{"compound": "C40 CrSi₂", "system": "-2% [112̄0] uniaxial strain", "method": "PBEsol+DMFT", "largest lasting moment of a d shell in the paramagnet [μB]": 0.044, "largest instantaneous moment of a d shell [μB]": 1.795}
{"compound": "Sc₆InBAl₄N₁₂", "space_group": "Cm", "method": "GGA-PBEsol", "remark": "doubtful", "mean electron mass [electron masses]": 0.38}